- LiNbO3-type TiZnO3, biaxial ε∥ = +1.5%, (0001) plane: r2SCAN cell volume per atom 10.4 Å³/atom
- orthorhombic Mo5W3 (space group Fmmm): WC cell volume per atom 15.5 Å³/atom